DFT results

1. hexagonal lanthanum oxide (No. 164), Al replacing La (Al_La), charge -1, spin 1/2, about Cs symmetry, nucleus: La with 7 O at 2.34 to 2.77 Å, 4.09 Å from the atom with the most spin, mean of 2 alike: HSE06 (remark: hardly checked against measurements for such a metal; the cell is far too small for this state; the orbital term is left out, and may be large; the isotropic part lacks core polarization) isotropic part of the ¹³⁹La hyperfine tensor 12.9 MHz, ¹³⁹La dipolar hyperfine term A_dip (A∥ = A_iso + 2A_dip) -0.23 MHz
2. ordered Hf0.5Zr0.5O2 (No. 7), La replacing Hf (La_Hf), polar orthorhombic phase, Hf and Zr in alternate (001) planes, charge 0, spin 1/2, about C1 symmetry, nucleus: La with 8 O at 2.22 to 3.03 Å, part of the defect, 4.7 Å from the atom with the most spin: PBEsol on HSE06 geometries (remark: a lower, rearranged state exists; the defect's images may have set the spin's place; the isotropic part lacks core polarization) isotropic part of the ¹³⁹La hyperfine tensor 27.8 MHz, ¹³⁹La dipolar hyperfine term A_dip (A∥ = A_iso + 2A_dip) 23.3 MHz
3. baddeleyite-type hafnium oxide, La replacing Hf neighboring H in an interstitial position (La_Hf–H_i), charge +1, spin 1/2, about C1 symmetry, nucleus: La with 7 O at 2.28 to 2.45 Å and 1 H at 2.85 Å, part of the defect, 2.34 Å from the atom with the most spin: DD-PBE0 on HSE06 geometries (remark: the isotropic part lacks core polarization) isotropic part of the ¹³⁹La hyperfine tensor 124 MHz, ¹³⁹La dipolar hyperfine term A_dip (A∥ = A_iso + 2A_dip) 40.7 MHz